| compound | space group | functional | remark | result |
|---|---|---|---|---|
| KInS2 | P3m1 | AM05 | doubtful: the cell is unstable against strain in DFT | elastic constant C11 67.01 GPa; elastic constant C12 29.88 GPa; elastic constant C13 21.79 GPa; elastic constant C33 92.64 GPa; elastic constant C44 -18.41 GPa |
| BeTe | F-43m | AFQMC | - | volume 22 Å³ per atom |